Computed values

Q: What does r2SCAN give for a Ga atom (neighbours O at 1.80 and 1.85 Å; H at 1.68 Å; nearest metal Zn at 2.77 Å; 1.66 Å from the defect) with the most spin in its sphere at an O vacancy holding one H (charge 0; as H on metal; the missing O was bonded to 2 In and 1 Ga; nearest metals Ga at 1.7 Å, In at 2.0 Å, In at 2.4 Å, Ga at 3.3 Å and Zn at 3.4 Å) in InGaZnO4 (amorphous, quench rate = 3 K/ps) (remark: a learned potential made the glass; it may ionize in a larger cell; this form is never the stable one in HSE06)?
A: The net s spin on the atom (in its PAW sphere) is 0.102 electrons, the net p spin on the atom (in its PAW sphere) is 0.104 electrons and the net d spin on the atom (in its PAW sphere) is 0.009 electrons.